First-principles data

According to r2SCAN+rVV10, the (001) surface of B34O9S28 [P1] has a surface energy γ of 0.11 J/m2.
According to HSE06 hybrid DFT, Rb5K4Pt2C4I5 [C2/m, #12] has a theoretical direct band gap of 1.73 eV.
At the a test of r2SCAN's magnetic order (no splitting calculated) level, CuCr3S5 [Pna21, #33] shows a HSE06 mean altermagnetic band splitting of 0.000 eV.
According to r2SCAN meta-GGA, a (910)-oriented surface of Ni3Pd5Ag [I4mm, #107] has a surface energy γ of 1.53 J/m2.
At the r2SCAN+rVV10 level, PtGeBr4 [P-1, #2] shows a theoretical density of 5.20 g/cm³ and an atomization energy per atom of 3.17 eV per atom.
According to HSE06 hybrid DFT, Sb2B3N3Te2S [P321, #150] has a theoretical band gap of 0.72 eV.
According to r2SCAN meta-GGA, Sr2RuO5 [P4/mcc] has a theoretical density of 4.96 g/cm³, an E_hull (compound itself excluded from the hull) of 130 meV/atom, an atomization energy per atom of 5.06 eV per atom and an electronic density of states at the Fermi level N(EF) of 0.11 per eV per atom.
At the r2SCAN meta-GGA level, Fe3CoB3 [Cmcm, #63] (remark: the magnetic order is undecided) shows a maximum on-site magnetic moment of 2.84 Bohr magnetons, a magnetisation μ0M of 1.39 T, a magnitude of the spin polarization at the Fermi level of 7 % and an energy gain of the FM state over the most stable alternative spin configuration of 1 meV per magnetic atom.
At the r2SCAN meta-GGA level, ZrNb2O5 [C2/m] shows a theoretical direct band gap of 0.30 eV.
At the r2SCAN+U level, CuOsO3 [C2/m, #12] shows a formation enthalpy of -0.90 eV per atom.
According to r2SCAN+rVV10, Sc2TiSnO6 [P-1, #2] has a V/N of 12.3 Å³/atom.
At the HSE06 hybrid DFT level, Ti3V2O8 [P42/nnm, #134] shows a HSE06 mean altermagnetic band splitting of 0.048 eV.
At the r2SCAN meta-GGA level, a (110)-oriented surface of Ca2NiSi3 [Fmmm, #69] (non-spin-polarized) shows an E_vac − EF of 3.78 eV.
According to r2SCAN meta-GGA, the (100) surface of Sc3AlO [Pm-3m] has a surface energy γ of 1.31 J/m2.
According to r2SCAN meta-GGA, ScSi3N5 [P63/mmc, #194] has a V/N of 9.9 Å³/atom.
According to r2SCAN+rVV10, YBiHfO5 [P4mm] has a V/N of 16.8 Å³/atom.